Computed values

When a Zn atom (bonded to 4 O; to 5 O without the defect; 2.67 Å from the defect) at an O vacancy holding two H (charge 0; as two H on metals; the missing O was bonded to 2 In, 1 Ga and 1 Zn; nearest metals In at 1.6 Å, Ga at 1.8 Å, Zn at 2.7 Å, In at 3.3 Å and Ga at 3.8 Å) in amorphous In-Ga-Zn oxide (In:Ga:Zn = 1:3:2) is calculated with DFT-r2SCAN (remark: such values missed their lab check; a learned potential made the glass; the structure isn't a minimum in HSE06; includes a lasting rearrangement of the glass), the ⁶⁷Zn quadrupole coupling C_Q (eQV_zz/h) is 29.3 MHz and the asymmetry ηQ of the quadrupole coupling tensor is 0.14.

When a Zn atom (with a share of the trapped electrons; neighbours O at 1.97, 2.04 and 2.12 Å; nearest metal Ga at 2.42 Å; 1.68 Å from the defect) at an O vacancy (charge 0; the missing O was bonded to 1 In, 1 Ga and 1 Zn; nearest metals Zn at 1.7 Å, Ga at 1.7 Å, In at 2.5 Å, Ga at 2.6 Å and In at 2.9 Å) in amorphous InGaZnO4 (a-InGaZnO4) is calculated with HSE06 on r2SCAN geometries (remark: such values missed their lab check; a learned potential made the glass; includes a lasting rearrangement of the glass), the ⁶⁷Zn quadrupole coupling C_Q (eQV_zz/h) is 18.2 MHz and the asymmetry ηQ of the quadrupole coupling tensor is 0.28.

When a Zn atom (bonded to 5 O; 3.71 Å from the defect) at an O vacancy (charge 0; the missing O was bonded to 2 In and 2 Zn; nearest metals Zn at 1.6 Å, In at 1.7 Å, In at 2.4 Å, Zn at 2.4 Å and Zn at 3.7 Å) in amorphous mixed oxide of indium, gallium and zinc in the atomic proportions 2:1:3 is calculated with DFT-r2SCAN (remark: such values missed their lab check; a learned potential made the glass), the ⁶⁷Zn quadrupole coupling C_Q (eQV_zz/h) is 16.7 MHz and the asymmetry ηQ of the quadrupole coupling tensor is 0.54.

We ran HSE06 on r2SCAN geometries on a Zn atom (bonded to 5 O; 2.45 Å from the defect) at interstitial H (charge -1; as a hydroxyl; nearest metals Ga at 2.3 Å, Zn at 2.5 Å, In at 2.7 Å, In at 2.8 Å and Zn at 2.8 Å) in amorphous mixed oxide of indium, gallium and zinc in the atomic proportions 2:1:1 (remark: such values missed their lab check; a learned potential made the glass; it may ionize in a larger cell; metals trap two of the electrons, and in HSE06 such forms are almost never as stable as charge +1; includes a lasting rearrangement of the glass) and found that its ⁶⁷Zn quadrupole coupling C_Q (eQV_zz/h) is -10.9 MHz.

When a Zn atom (bonded to 4 O; 3.09 Å from the defect) at an O vacancy holding two H (charge +2; as one H on metal and a hydroxyl; the missing O was bonded to 3 In; nearest metals In at 2.0 Å, In at 2.2 Å, In at 2.2 Å, Ga at 3.0 Å and Zn at 3.1 Å) in amorphous In-Ga-Zn oxide (In:Ga:Zn = 4:2:3) is calculated with DFT-r2SCAN (remark: such values missed their lab check; a learned potential made the glass), the ⁶⁷Zn quadrupole coupling C_Q (eQV_zz/h) is 20.8 MHz and the asymmetry ηQ of the quadrupole coupling tensor is 0.49.

We ran HSE06 on r2SCAN geometries on a Zn atom (bonded to 4 O; 3.69 Å from the defect) at interstitial H (charge -1; as a hydroxyl; nearest metals In at 2.3 Å, Zn at 2.4 Å, Zn at 2.6 Å, In at 2.7 Å and Zn at 2.7 Å) in In-Zn-O in the amorphous phase (In:Zn at. ratio 1:3) (remark: such values missed their lab check; a learned potential made the glass; it may ionize in a larger cell; metals trap two of the electrons, and in HSE06 such forms are almost never as stable as charge +1) and found that its ⁶⁷Zn quadrupole coupling C_Q (eQV_zz/h) is 18.3 MHz.

When a Zn atom (bonded to 4 O; 2.65 Å from the defect) at interstitial H (charge -1; as a hydroxyl; nearest metals Ga at 2.3 Å, Zn at 2.3 Å, Zn at 2.4 Å, Zn at 2.6 Å and Zn at 2.7 Å) in amorphous Ga-Zn oxide (Ga:Zn = 1:2) is calculated with DFT-r2SCAN (remark: such values missed their lab check; a learned potential made the glass; metals trap two of the electrons, and in HSE06 such forms are almost never as stable as charge +1; includes a lasting rearrangement of the glass), the ⁶⁷Zn quadrupole coupling C_Q (eQV_zz/h) is 23.7 MHz and the asymmetry ηQ of the quadrupole coupling tensor is 0.40.

When a Zn atom (bonded to 4 O at 1.91 to 2.10 Å) (the lower in coupling of 2 such) in amorphous In-Ga-Zn oxide (In:Ga:Zn = 5:1:6) (defect-free, quenched sample 3) is calculated with r2SCAN with semicore states (remark: such values missed their lab check; a learned potential made the glass), the ⁶⁷Zn quadrupole coupling C_Q (eQV_zz/h) is -22.1 MHz.

We ran LAK on r2SCAN geometries on a Zn atom (bonded to 3 O; to 4 O without the defect; 2.67 Å from the defect) at an O vacancy holding one H (charge +1; as H on metal; the missing O was bonded to 2 Ga and 2 Zn; nearest metals Ga at 1.8 Å, Zn at 2.0 Å, Ga at 2.5 Å, Zn at 2.7 Å and Zn at 2.9 Å) in Ga-Zn-O in the amorphous phase (Ga:Zn at. ratio 1:1) (remark: such values missed their lab check; a learned potential made the glass) and found that its ⁶⁷Zn quadrupole coupling C_Q (eQV_zz/h) is 51.3 MHz.

We ran HSE06 on r2SCAN geometries on a Zn atom (bonded to 5 O; 3.48 Å from the defect) at an O vacancy (charge 0; the missing O was bonded to 2 In and 1 Ga; nearest metals In at 1.7 Å, In at 2.3 Å, Ga at 2.4 Å, Ga at 3.1 Å and Zn at 3.5 Å) in amorphous mixed oxide of indium, gallium and zinc in the atomic proportions 3:1:2 (remark: such values missed their lab check; a learned potential made the glass; it may ionize in a larger cell) and found that its ⁶⁷Zn quadrupole coupling C_Q (eQV_zz/h) is 22.9 MHz.

We ran DFT-r2SCAN on a Zn atom (bonded to 4 O at 1.94 to 2.10 Å) in amorphous In-Zn oxide (In:Zn = 1:1) (defect-free, quenched sample 3) (remark: such values missed their lab check; a learned potential made the glass; the sign means little, as η is near 1) and found that its ⁶⁷Zn quadrupole coupling C_Q (eQV_zz/h) is 24.0 MHz and its asymmetry ηQ of the quadrupole coupling tensor is 0.94.

We ran LAK on r2SCAN geometries on a Zn atom (bonded to 4 O; to 3 O without the defect; 3.63 Å from the defect) at an O vacancy (charge +2; the missing O was bonded to 4 Zn; nearest metals Zn at 2.4 Å, Zn at 2.5 Å, Zn at 2.5 Å, Zn at 2.7 Å and Zn at 3.6 Å) in Ga-Zn-O in the amorphous phase (Ga:Zn at. ratio 1:5) (remark: such values missed their lab check; a learned potential made the glass) and found that its ⁶⁷Zn quadrupole coupling C_Q (eQV_zz/h) is 29.2 MHz.

We ran DFT-r2SCAN on a Zn atom (bonded to 4 O at 1.93 to 2.00 Å) in amorphous In-Ga-Zn oxide (In:Ga:Zn = 1:1:4) (defect-free, quenched sample 4) (remark: such values missed their lab check; a learned potential made the glass; the sign means little, as η is near 1) and found that its ⁶⁷Zn quadrupole coupling C_Q (eQV_zz/h) is 9.5 MHz and its asymmetry ηQ of the quadrupole coupling tensor is 0.97.

We ran HSE06 on r2SCAN geometries on a Zn atom (bonded to 3 O; to 4 O without the defect; 2.80 Å from the defect) at an O vacancy holding one H (charge +1; as H on metal; the missing O was bonded to 4 Zn; nearest metals Zn at 1.9 Å, Zn at 2.0 Å, Zn at 2.0 Å, Zn at 2.8 Å and Zn at 3.1 Å) in amorphous In-Zn oxide (In:Zn = 1:5) (remark: such values missed their lab check; a learned potential made the glass) and found that its ⁶⁷Zn quadrupole coupling C_Q (eQV_zz/h) is 54.2 MHz.

We ran HSE06 on r2SCAN geometries on a Zn atom (bonded to 4 O; 2.85 Å from the defect) at interstitial H (charge -1; as H on metal; nearest metals In at 1.8 Å, Ga at 1.8 Å, Zn at 2.8 Å, Ga at 3.0 Å and In at 3.1 Å) in amorphous mixed oxide of indium, gallium and zinc in the atomic proportions 2:3:1 (remark: such values missed their lab check; a learned potential made the glass; usually not the lowest form at this charge) and found that its ⁶⁷Zn quadrupole coupling C_Q (eQV_zz/h) is -28.7 MHz.

We ran DFT-r2SCAN on a Zn atom (bonded to 4 O; 3.14 Å from the defect) at interstitial H (charge +1; as a hydroxyl; nearest metals Ga at 2.4 Å, Ga at 2.6 Å, In at 2.8 Å, Zn at 3.1 Å and In at 3.3 Å) in amorphous mixed oxide of indium, gallium and zinc in the atomic proportions 1:1:2 (remark: such values missed their lab check; a learned potential made the glass) and found that its ⁶⁷Zn quadrupole coupling C_Q (eQV_zz/h) is -24.6 MHz and its asymmetry ηQ of the quadrupole coupling tensor is 0.14.

We ran LAK on r2SCAN geometries on a Zn atom (bonded to 4 O at 1.91 to 2.07 Å) in amorphous mixed oxide of indium, gallium and zinc in the atomic proportions 3:1:1 (pristine structure from quench run 1) (remark: such values missed their lab check; a learned potential made the glass; the sign means little, as η is near 1) and found that its ⁶⁷Zn quadrupole coupling C_Q (eQV_zz/h) is 25.1 MHz.

When a Zn atom (bonded to 4 O; 2.76 Å from the defect) at an O vacancy holding two H (charge +2; as one H on metal and a hydroxyl; the missing O was bonded to 3 In and 1 Ga; nearest metals Ga at 1.8 Å, In at 2.3 Å, In at 2.5 Å, In at 2.5 Å and Ga at 3.6 Å) in amorphous In-Ga-Zn oxide (In:Ga:Zn = 2:1:2) is calculated with HSE06 on r2SCAN geometries (remark: such values missed their lab check; a learned potential made the glass), the ⁶⁷Zn quadrupole coupling C_Q (eQV_zz/h) is 17.4 MHz.

We ran HSE06 on r2SCAN geometries on a Zn atom (bonded to 4 O at 1.98 to 2.11 Å) in In-Zn-O in the amorphous phase (In:Zn at. ratio 1:2) (pristine structure from quench run 2) (remark: such values missed their lab check; a learned potential made the glass) and found that its ⁶⁷Zn quadrupole coupling C_Q (eQV_zz/h) is 26.3 MHz.

When a Zn atom (bonded to 4 O; 2.94 Å from the defect) at an O vacancy (charge +2; the missing O was bonded to 1 In and 2 Zn; nearest metals In at 2.3 Å, Zn at 2.6 Å, Zn at 2.9 Å, Zn at 2.9 Å and Zn at 3.1 Å) in amorphous In-Ga-Zn oxide (In:Ga:Zn = 1:3:6) is calculated with HSE06 on r2SCAN geometries (remark: such values missed their lab check; a learned potential made the glass), the ⁶⁷Zn quadrupole coupling C_Q (eQV_zz/h) is -16.2 MHz.

We ran HSE06 on r2SCAN geometries on a Zn atom (bonded to 4 O; 2.37 Å from the defect) at interstitial H (charge -1; as a hydroxyl; nearest metals Zn at 2.4 Å, Zn at 2.5 Å, In at 2.7 Å, In at 2.7 Å and In at 3.5 Å) in In-Zn-O in the amorphous phase (In:Zn at. ratio 5:1) (remark: such values missed their lab check; a learned potential made the glass; it may ionize in a larger cell; metals trap two of the electrons, and in HSE06 such forms are almost never as stable as charge +1; includes a lasting rearrangement of the glass) and found that its ⁶⁷Zn quadrupole coupling C_Q (eQV_zz/h) is -15.6 MHz.